Computed values

When a Zn atom (bonded to 4 O; 3.80 Å from the defect) at interstitial H (charge +1; as a hydroxyl; nearest metals In at 2.4 Å, Zn at 2.5 Å, In at 2.6 Å, Zn at 2.9 Å and In at 3.2 Å) in amorphous In-Zn mixed oxide with a molar In-to-Zn ratio of 5:1 is calculated with LAK on r²SCAN geometries (remark: such values missed their lab check; a learned potential made the glass), the quadrupole coupling C_Q of ⁶⁷Zn is 21.4 MHz. When a Zn atom (bonded to 4 O; 3.82 Å from the defect) at interstitial H (charge -1; as H on metal; nearest metals In at 1.8 Å, In at 2.3 Å, In at 2.4 Å, Zn at 2.7 Å and In at 3.4 Å) in amorphous multicomponent oxide with In, Ga and Zn cations in a mole ratio of 5:1:3 is calculated with r2SCAN (remark: such values missed their lab check; a learned potential made the glass; usually not the lowest form at this charge; includes a lasting rearrangement of the glass), the quadrupole coupling C_Q of ⁶⁷Zn is 18.0 MHz and the field-gradient asymmetry η is 0.88. We ran r2SCAN on a Zn atom (bonded to 4 O; 3.45 Å from the defect) at interstitial H (charge -1; as a hydroxyl; nearest metals Ga at 2.4 Å, In at 2.5 Å, In at 2.6 Å, In at 2.8 Å and Ga at 3.0 Å) in amorphous InGaZnO4 of low density (4.75 g/cm³) (remark: such values missed their lab check; a learned potential made the glass; it may ionize in a larger cell; metals trap two of the electrons, and in HSE06 such forms are almost never as stable as charge +1) and found that its quadrupole coupling C_Q of ⁶⁷Zn is 19.4 MHz and its field-gradient asymmetry η is 0.41. We ran HSE06 on r²SCAN geometries on a Zn atom (bonded to 4 O at 1.89 to 2.02 Å) in amorphous In-Ga-Zn oxide (In:Ga:Zn = 1:3:2) (defect-free, quenched sample 7) (remark: such values missed their lab check; a learned potential made the glass) and found that its quadrupole coupling C_Q of ⁶⁷Zn is -21.9 MHz. When a Zn atom (bonded to 4 O; 2.87 Å from the defect) at an O vacancy holding one H (charge -1; as H on metal; the missing O was bonded to 1 In and 2 Zn; nearest metals Zn at 1.9 Å, Zn at 2.3 Å, Zn at 2.9 Å, In at 2.9 Å and Zn at 3.3 Å) in amorphous In-Ga-Zn oxide (In:Ga:Zn = 1:1:2) is calculated with HSE06 on r²SCAN geometries (remark: such values missed their lab check; a learned potential made the glass; it may ionize in a larger cell; metals trap two of the electrons, and in HSE06 such forms are almost never as stable as charge +1; includes a lasting rearrangement of the glass), the quadrupole coupling C_Q of ⁶⁷Zn is -12.2 MHz. When a Zn atom (bonded to 4 O; 3.23 Å from the defect) at an O vacancy (charge +2; the missing O was bonded to 1 In, 1 Ga and 2 Zn; nearest metals Ga at 2.0 Å, Zn at 2.1 Å, Zn at 2.6 Å, In at 2.7 Å and Zn at 3.2 Å) in amorphous multicomponent oxide with In, Ga and Zn cations in a mole ratio of 1:1:4 is calculated with HSE06 on r²SCAN geometries (remark: such values missed their lab check; a learned potential made the glass; includes a lasting rearrangement of the glass), the quadrupole coupling C_Q of ⁶⁷Zn is -18.2 MHz. We ran r²SCAN with semicore states on a Zn atom (bonded to 4 O at 1.87 to 2.09 Å) in amorphous In-Zn mixed oxide with a molar In-to-Zn ratio of 1:3 (quenched, defect-free, sample ID 1) (remark: such values missed their lab check; a learned potential made the glass; the sign means little, as η is near 1) and found that its quadrupole coupling C_Q of ⁶⁷Zn is 21.4 MHz. When a Zn atom (bonded to 5 O; 3.37 Å from the defect) at interstitial H (charge -1; as H on metal; nearest metals In at 1.9 Å, In at 2.0 Å, Ga at 2.8 Å, Ga at 3.0 Å and In at 3.3 Å) in amorphous In-Ga-Zn oxide (In:Ga:Zn = 2:2:1) is calculated with LAK on r²SCAN geometries (remark: such values missed their lab check; a learned potential made the glass; usually not the lowest form at this charge), the quadrupole coupling C_Q of ⁶⁷Zn is 18.9 MHz. We ran r2SCAN on a Zn atom (bonded to 4 O at 1.91 to 1.99 Å) in amorphous multicomponent oxide with In, Ga and Zn cations in a mole ratio of 2:1:2 (quenched, defect-free, sample ID 1) (remark: such values missed their lab check; a learned potential made the glass) and found that its quadrupole coupling C_Q of ⁶⁷Zn is -10.0 MHz and its field-gradient asymmetry η is 0.44. We ran HSE06 on r²SCAN geometries on a Zn atom (bonded to 5 O; to 4 O without the defect; 3.97 Å from the defect) at interstitial H (charge -1; as a hydroxyl; nearest metals Zn at 2.4 Å, In at 2.4 Å, In at 2.8 Å, Zn at 3.0 Å and In at 3.0 Å) in amorphous In-Zn mixed oxide with a molar In-to-Zn ratio of 1:2 (remark: such values missed their lab check; a learned potential made the glass; it may ionize in a larger cell; metals trap two of the electrons, and in HSE06 such forms are almost never as stable as charge +1; the sign means little, as η is near 1) and found that its quadrupole coupling C_Q of ⁶⁷Zn is 21.0 MHz. We ran r²SCAN with semicore states on a Zn atom (bonded to 4 O at 1.90 to 2.01 Å) (the higher in coupling of 2 such) in amorphous multicomponent oxide with In, Ga and Zn cations in a mole ratio of 5:1:6 (quenched, defect-free, sample ID 4) (remark: such values missed their lab check; a learned potential made the glass) and found that its quadrupole coupling C_Q of ⁶⁷Zn is 15.0 MHz. We ran r²SCAN with semicore states on a Zn atom (bonded to 5 O at 1.93 to 2.24 Å) in amorphous In-Zn mixed oxide with a molar In-to-Zn ratio of 1:1 (quenched, defect-free, sample ID 3) (remark: such values missed their lab check; a learned potential made the glass) and found that its quadrupole coupling C_Q of ⁶⁷Zn is -15.5 MHz. When a Zn atom (bonded to 4 O; 3.88 Å from the defect) at interstitial H (charge -1; as H on metal; nearest metals Ga at 1.6 Å, Zn at 1.9 Å, Zn at 2.6 Å, Ga at 2.7 Å and Ga at 3.1 Å) in amorphous multicomponent oxide with In, Ga and Zn cations in a mole ratio of 1:3:6 is calculated with r2SCAN (remark: such values missed their lab check; a learned potential made the glass; usually not the lowest form at this charge), the quadrupole coupling C_Q of ⁶⁷Zn is 20.4 MHz and the field-gradient asymmetry η is 0.42. We ran LAK on r²SCAN geometries on a Zn atom (bonded to 4 O at 1.95 to 2.03 Å) in amorphous Ga-Zn mixed oxide with a molar Ga-to-Zn ratio of 1:5 (quenched, defect-free, sample ID 2) (remark: such values missed their lab check; a learned potential made the glass) and found that its quadrupole coupling C_Q of ⁶⁷Zn is -12.1 MHz. When a Zn atom (bonded to 4 O; 3.72 Å from the defect) at an O vacancy (charge +2; the missing O was bonded to 2 In and 1 Ga; nearest metals In at 2.2 Å, Ga at 2.7 Å, Zn at 2.7 Å, In at 2.7 Å and Zn at 3.0 Å) in amorphous multicomponent oxide with In, Ga and Zn cations in a mole ratio of 2:1:1 is calculated with HSE06 on r²SCAN geometries (remark: such values missed their lab check; a learned potential made the glass), the quadrupole coupling C_Q of ⁶⁷Zn is 19.7 MHz. We ran r2SCAN on a Zn atom (bonded to 4 O; 3.13 Å from the defect) at interstitial H (charge -1; as H on metal; nearest metals Ga at 1.6 Å, Ga at 2.2 Å, Ga at 3.0 Å, Zn at 3.1 Å and Zn at 3.3 Å) in amorphous Ga-Zn mixed oxide with a molar Ga-to-Zn ratio of 1:1 (remark: such values missed their lab check; a learned potential made the glass; usually not the lowest form at this charge) and found that its quadrupole coupling C_Q of ⁶⁷Zn is -12.3 MHz and its field-gradient asymmetry η is 0.51. When a Zn atom (bonded to 4 O at 1.85 to 2.10 Å) in amorphous multicomponent oxide with In, Ga and Zn cations in a mole ratio of 2:3:1 (quenched, defect-free, sample ID 1) is calculated with r2SCAN (remark: such values missed their lab check; a learned potential made the glass), the quadrupole coupling C_Q of ⁶⁷Zn is -26.4 MHz and the field-gradient asymmetry η is 0.71. We ran r²SCAN with semicore states on a Zn atom (bonded to 4 O at 1.89 to 2.14 Å) in amorphous Ga-Zn mixed oxide with a molar Ga-to-Zn ratio of 1:2 (quenched, defect-free, sample ID 1) (remark: such values missed their lab check; a learned potential made the glass) and found that its quadrupole coupling C_Q of ⁶⁷Zn is 26.1 MHz. When a Zn atom (bonded to 4 O; 3.49 Å from the defect) at interstitial H (charge +1; as a hydroxyl; nearest metals Zn at 2.5 Å, Zn at 2.5 Å, In at 2.7 Å, Zn at 2.7 Å and In at 3.0 Å) in amorphous multicomponent oxide with In, Ga and Zn cations in a mole ratio of 2:1:3 is calculated with LAK on r²SCAN geometries (remark: such values missed their lab check; a learned potential made the glass), the quadrupole coupling C_Q of ⁶⁷Zn is -10.8 MHz. We ran HSE06 on r²SCAN geometries on a Zn atom (bonded to 5 O at 1.94 to 2.32 Å) in amorphous In-Ga-Zn oxide (In:Ga:Zn = 10:1:1) (defect-free, quenched sample 1) (remark: such values missed their lab check; a learned potential made the glass) and found that its quadrupole coupling C_Q of ⁶⁷Zn is -18.0 MHz. When a Zn atom (bonded to 4 O; 3.43 Å from the defect) (the higher in coupling of 2 such) at an O vacancy holding two H (charge 0; as two H on metals; the missing O was bonded to 3 In; nearest metals In at 2.0 Å, In at 2.3 Å, In at 2.8 Å, Zn at 3.5 Å and Zn at 3.6 Å) in amorphous In-Zn oxide (In:Zn = 1:5) is calculated with HSE06 on r²SCAN geometries (remark: such values missed their lab check; a learned potential made the glass), the quadrupole coupling C_Q of ⁶⁷Zn is 33.8 MHz.